With PET-OMAD-S (machine-learned potential), we obtain for a neutral Cuᵢ center in B₆P₅Sb (space group Cm) (48-atom cell, μi = μi(pure element)) a formation enthalpy of 3.25 eV.
With MACE-MPA-0 (machine-learned potential), we obtain for a neutral S interstitial in Li2SnS3 (space group C2/c) (24-atom cell, from the pure elements) a formation enthalpy of 1.18 eV.
Calculations on a neutral Sn vacancy (site 2 of 3) in SnGe (space group P21) (24-atom cell, Sn-rich) with PBEsol yield a formation enthalpy of 1.78 eV.
With LDA, we obtain for a neutral As-on-Ga antisite (site 3 of 5) in Ga5AlP5As (space group P3m1) (48-atom cell, from the pure elements) a formation enthalpy of 2.16 eV.
With PET-MAD-S 1.6 (machine-learned potential), we obtain for a neutral v_Zn center in ZnRu₅Ta₄ (space group P4/mmm) (40-atom cell, μi = μi(pure element)) a formation enthalpy of 1.77 eV.
With r2SCAN, we obtain for a neutral Cᵢ center in SnGaMg₆ (space group P4/mmm) (32-atom cell, μi = μi(pure element)) a formation enthalpy of 0.29 eV.
With HSE06, we obtain for a neutral v_Na center in NaIO₃ (space group Pnma) (40-atom cell, μi = μi(pure element)) a formation enthalpy of 5.33 eV.
With LAK, we obtain for a neutral Se vacancy (site 3 of 3) in a sheet of HfSnSSe3 (24-atom cell, from the pure elements) (remark: doubtful: it includes the strain energy of another functional's geometry) a formation enthalpy of 1.05 eV.
With BEEF-vdW, we obtain for a neutral La vacancy (next to 1 La, 12 Rh and 3 Sr) in SrLa3Rh8 (space group R3m) (36-atom cell, from the pure elements) (remark: doubtful: it includes the strain energy of another functional's geometry) a formation enthalpy of 2.89 eV.
With r²SCAN+rVV10, we obtain for a neutral v_Te center in Rb₂TeBr₄I₂ (space group I4/m) (36-atom cell, μi = μi(pure element)) a formation enthalpy of 2.60 eV.
Calculations on a neutral v_Ti center in Ir₂TaTi (space group P4/mmm) (32-atom cell, μi = μi(pure element)) with PET-MAD-S 1.6 (machine-learned potential) yield a formation enthalpy of 2.18 eV.
Calculations on a neutral Li_Mo center in layered MoLiO₂ (space group R3̄m) (28-atom cell, μi = μi(pure element)) with HSE06 (remark: doubtful: it includes the strain energy of another functional's geometry) yield a formation enthalpy of -3.60 eV.
Calculations on a neutral Sn_Ta center (site 1 of 2) in SnTa₃ (space group P4/mmm) (supercell of 32 atoms, under tin-rich conditions) with PET-OMat-S (machine-learned potential) yield a formation enthalpy of 1.15 eV.
With vdW-DF2, we obtain for a neutral v_Se center (site 1 of 3) in ordered W₀.₅Mo₀.₅Se₁.₅Te₀.₅ (space group P6̄m2) (48-atom cell, μi = μi(pure element)) (remark: doubtful: it includes the strain energy of another functional's geometry) a formation enthalpy of 2.17 eV.
Calculations on a neutral Zr_Y center in InZrY₂O (space group P4/mmm) (30-atom cell, μi = μi(pure element)) with OFR2 (remark: doubtful: it includes the strain energy of another functional's geometry) yield a formation enthalpy of 0.59 eV.
With PBEsol, we obtain for a neutral I_Cl center in KICl₂ (space group R3̄m) (28-atom cell, μi = μi(pure element)) a formation enthalpy of 0.53 eV.
With rVV10, we obtain for a neutral H interstitial in RuSn (space group Pm-3m) (32-atom cell, Sn-rich) (remark: doubtful: it includes the strain energy of another functional's geometry) a formation enthalpy of 1.41 eV.
Calculations on a neutral Zn interstitial in Zr4ZnGa (space group I422) (24-atom cell, from the pure elements) with r²SCAN+rVV10+SOC (remark: doubtful: it includes the strain energy of another functional's geometry) yield a formation enthalpy of 1.86 eV.
Calculations on a neutral Au_Y center in Ga₄Au₃PdY₂ (space group P4̄m2) (30-atom cell, μi = μi(pure element)) with HSE06 (remark: doubtful: it includes the strain energy of another functional's geometry) yield a formation enthalpy of 3.42 eV.
Calculations on a neutral Co vacancy in CoCuAl (space group P21/m) (24-atom cell, from the pure elements) with LDA (remark: doubtful: it includes the strain energy of another functional's geometry) yield a formation enthalpy of 0.91 eV.
Calculations on a neutral Fᵢ center in Hg₃S₂F₂ (space group I2₁3) (28-atom cell, μi = μi(pure element)) with AM05 yield a formation enthalpy of -0.29 eV.
With PBEsol, we obtain for a neutral Te-on-Ge antisite (site 3 of 4) in Cu2GeTe3 (space group P1) (24-atom cell, from the pure elements) a formation enthalpy of 1.04 eV.
Calculations on a neutral v_Ta center (site 2 of 3) in Mo₈WTa₃ (space group P1) (24-atom cell, μi = μi(pure element)) with PET-OMat-S (machine-learned potential) yield a formation enthalpy of 3.89 eV.
With LDA, we obtain for a neutral v_Y center in YCa₃ (space group P4/nmm) (supercell of 32 atoms, under calcium-rich conditions) a formation enthalpy of 2.14 eV.